Calculated properties

1. trigonal Zr2TiC3 [P-3m1, trigonal]: rev-vdW-DF2 energy of formation -0.9 eV/atom
2. 2H-tin(IV) sulfide, under biaxial strain of +0.5% in the (0001) plane: LDA (VWN) mean electron mass 0.36 m_e
3. rhombohedral elemental antimony: PBEsol Drude plasma energy (in the basal plane) 2.733 eV, Drude plasma energy (along c) 1.933 eV, resistivity times mean free path, ρλ (mean over directions) 72.67 10⁻¹⁶ Ω m², resistivity times mean free path, ρλ (in the basal plane) 62.64 10⁻¹⁶ Ω m², resistivity times mean free path, ρλ (along c) 106.9 10⁻¹⁶ Ω m²
4. cubic BiIn2 [Fm-3m, cubic]: LDA volume 33 Å³/atom
5. trigonal BeZn2S3 [P3m1, trigonal], under biaxial strain of +1% in the (10-10) plane: PBEsol lattice constant c 9.119 Å, density 3.676 g/cm³, mean distance to the nearest neighbour 2.212 Å, shortest distance from Zn to its first shell of neighbours 2.292 Å, longest distance from Zn to its first shell of neighbours 2.327 Å, strain normal to the (10-10) plane -0.781 %
6. cubic purple gold [Fm-3m, cubic], with the lattice vectors of AuIn2: r2SCAN density of states within about 0.2 eV of the Fermi level 0.348 states/eV per atom, mean Fermi velocity 10.62 10⁵ m/s, Drude plasma energy (mean over directions) 6.966 eV, resistivity times mean free path, ρλ (mean over directions) 12.12 10⁻¹⁶ Ω m²
7. ZnSiN2 [R-3m]: PET-OMAD-S (machine-learned potential) (remark: without LO-TO splitting) top optical phonon 733 cm-1
8. cubic calcium difluoride [Fm-3m, cubic]: PBE mean electron mass 0.55 m_e
9. trigonal PtCuAl3 [P3m1, trigonal]: PBEsol (remark: without LO-TO splitting) top optical phonon 375 cm-1
10. cubic titanium monocarbide, under biaxial strain of +1.6% in the (001) plane: MEAM (force field) energy relative to the unstrained cell 9.613 meV/atom, mean in-plane stress, positive in tension 8.622 GPa
11. tetragonal nickel monoaluminide [P4/mmm, tetragonal], with the lattice vectors of NiCu: PBEsol mean distance to the nearest neighbour 2.465 Å, mean distance from the Al site to its 12 nearest neighbours 2.479 Å
12. trigonal Ru2RhNi [P3m1, trigonal]: MACE-MPA-0 (machine-learned potential) shear modulus (Hill average) 136.9 GPa, Young's modulus (Hill average) 350.3 GPa, elastic constant C11 505.9 GPa, elastic constant C12 180.7 GPa, elastic constant C13 150.1 GPa, elastic constant C33 422.3 GPa